Calculated properties

| formula | space group | system | functional | cubic anharmonic force as a percentage of the harmonic force at classical thermal displacements | percentage contribution of four-phonon processes to the scattering of heat-carrying phonons | 100 × κ_C/(κ_P + κ_C) |
|---|---|---|---|---|---|---|
| orthorhombic TaGaO4 | Pnc2 | at 600 K | DFT-r2SCAN | 18 | 9 | 22 |